Formula & Case & Theory & Shortest nonbonded distance from adsorbate N to surface S [Å] & Largest change in N-O bond length on adsorption [Å] \\
\hline
freestanding WS2 monolayer with adsorbed NO & associative (non-dissociative) adsorption at 0.72 nm⁻² & r2SCAN+rVV10 & 3.16 & 0.001 \\